Simulation summary

| Formula | System | Functional | Result |
|---|---|---|---|
| gaseous Ni(dmap) | name: (1-dimethylamino-2-propoxo)nickel | ωB97M-V//ωB97X-D3(BJ) | proportion of Ni 3d character in the vertically ionised molecular orbital 75 %; proportion of O 2p character in the vertically ionised molecular orbital 19 %; rms radius of the hole orbital for vertical ionization 1.2 Å |
| gaseous Ni(CO)2(SMe2) | name: dicarbonyl(dimethyl sulfide)nickel | ωB97M-V//ωB97X-D3(BJ) | proportion of Ni 3d character in the vertically ionised molecular orbital 83 %; proportion of Ni 4s character in the vertically ionised molecular orbital 4 %; proportion of C 2p character in the vertically ionised molecular orbital 4 %; rms radius of the hole orbital for vertical ionization 1.1 Å |
| gaseous Ni(PF3)4 | name: tetrakis(trifluorophosphine)nickel | ωB97M-V//ωB97X-D3(BJ) | proportion of Ni 3d character in the vertically ionised molecular orbital 66 %; proportion of P 3p character in the vertically ionised molecular orbital 14 %; proportion of P 3s character in the vertically ionised molecular orbital 8 %; proportion of F 2p character in the vertically ionised molecular orbital 7 %; proportion of the orbital losing an electron on vertical ionization that is not described by the free atoms' occupied shells 5 %; rms radius of the hole orbital for vertical ionization 1.4 Å |
| gaseous NiH | name: nickel monohydride | ωB97M-V//ωB97X-D3(BJ) | proportion of Ni 3d character in the vertically ionised molecular orbital 52 %; proportion of Ni 4s character in the vertically ionised molecular orbital 42 %; proportion of H 1s character in the vertically ionised molecular orbital 6 %; rms radius of the hole orbital for vertical ionization 1.3 Å |
| gaseous Ni(CO)3(CNMe) | name: tricarbonyl(methyl isocyanide)nickel | ωB97M-V//ωB97X-D3(BJ) | proportion of Ni 3d character in the vertically ionised molecular orbital 71 %; proportion of C 2p character in the vertically ionised molecular orbital 12 %; proportion of C 2s character in the vertically ionised molecular orbital 6 %; proportion of O 2p character in the vertically ionised molecular orbital 6 %; rms radius of the hole orbital for vertical ionization 1.3 Å |
| gaseous Ni(CO)3(PF3) | name: tricarbonyl(trifluorophosphine)nickel | ωB97M-V//ωB97X-D3(BJ) | proportion of Ni 3d character in the vertically ionised molecular orbital 68 %; proportion of C 2p character in the vertically ionised molecular orbital 10 %; proportion of O 2p character in the vertically ionised molecular orbital 7 %; proportion of P 3s character in the vertically ionised molecular orbital 5 %; rms radius of the hole orbital for vertical ionization 1.4 Å |
| gaseous Ni(CO)3(py) | name: tricarbonyl(pyridine)nickel | ωB97M-V//ωB97X-D3(BJ) | proportion of Ni 3d character in the vertically ionised molecular orbital 75 %; proportion of C 2p character in the vertically ionised molecular orbital 11 %; proportion of O 2p character in the vertically ionised molecular orbital 5 %; proportion of C 2s character in the vertically ionised molecular orbital 5 %; rms radius of the hole orbital for vertical ionization 1.3 Å |
| gaseous Ni(NH2) | name: amidonickel | ωB97M-V//ωB97X-D3(BJ) | proportion of Ni 3d character in the vertically ionised molecular orbital 69 %; proportion of Ni 4s character in the vertically ionised molecular orbital 29 %; rms radius of the hole orbital for vertical ionization 1.1 Å |
| gaseous Ni(vtms)(CO)2 | name: dicarbonyl(vinyltrimethylsilane)nickel | ωB97M-V//ωB97X-D3(BJ) | proportion of Ni 3d character in the vertically ionised molecular orbital 89 %; proportion of Ni 4s character in the vertically ionised molecular orbital 6 %; rms radius of the hole orbital for vertical ionization 0.9 Å |
| gaseous Ni(dmap)2 | name: bis(1-dimethylamino-2-propoxo)nickel | ωB97M-V//ωB97X-D3(BJ) | proportion of Ni 3d character in the vertically ionised molecular orbital 73 %; proportion of O 2p character in the vertically ionised molecular orbital 23 %; rms radius of the hole orbital for vertical ionization 1.3 Å |
| gaseous Ni(dmamp)2 | name: bis(1-dimethylamino-2-methyl-2-propoxo)nickel | ωB97M-V//ωB97X-D3(BJ) | proportion of Ni 3d character in the vertically ionised molecular orbital 76 %; proportion of O 2p character in the vertically ionised molecular orbital 21 %; rms radius of the hole orbital for vertical ionization 1.2 Å |
| gaseous NiI2 | name: nickel diiodide | ωB97M-V//ωB97X-D3(BJ) | proportion of Ni 3d character in the vertically ionised molecular orbital 66 %; proportion of I 5p character in the vertically ionised molecular orbital 34 %; rms radius of the hole orbital for vertical ionization 1.7 Å |